Calculated properties

With OFR2, we obtain for a neutral As vacancy defect (site 3 of 4) in Ga₂AlAs₃ (#146) (supercell of 48 atoms) a theoretical electronic gap between occupied and empty levels of 0.000 eV. Calculations on SnGe₅ (#1) with HSE06 yield a theoretical electronic gap between occupied and empty levels of 0.187 eV.